{"formula": "CuGaSSe", "sg": "No. 156", "xc": "PBEsol", "average volume per atom [Å^3/atom]": 20}
{"formula": "TiReSi", "sg": "No. 189", "xc": "SevenNet-l3i5 (machine-learned potential)", "remark": "without LO-TO splitting", "highest-frequency Γ mode without LO–TO splitting [cm^-1]": 372}
{"formula": "Sn2C3", "sg": "R3m", "xc": "r2SCAN+rVV10", "average volume per atom [Å^3/atom]": 14}
{"formula": "Ta2Nb2CN3", "sg": "No. 123", "case": "at a pressure of 2 GPa", "xc": "PET-OMat-S (machine-learned potential)", "average volume per atom [Å^3/atom]": 11}
{"formula": "Cd2HfO4", "sg": "Pbam", "xc": "SevenNet-l3i5 (machine-learned potential)", "wavenumber of the lowest-lying optical phonon at the Brillouin zone centre (negative if imaginary) [cm^-1]": 55.68}
{"formula": "Ge5Si", "sg": "No. 164", "case": "under biaxial strain of -3% in the (0001) plane", "xc": "LDA", "total energy per atom referenced to zero strain [meV/atom]": 23.43, "mean in-plane normal stress in the tension-positive convention [GPa]": -6.066}
{"formula": "YInSi2O7", "sg": "No. 5", "xc": "PBE", "average volume per atom [Å^3/atom]": 13}
{"formula": "CuAu-ordered GaAlN2", "xc": "RPBE", "remark": "doubtful: it includes the strain energy of another functional's geometry", "relative energy E_rel (reference: Cm structure) [meV/atom]": 8.97}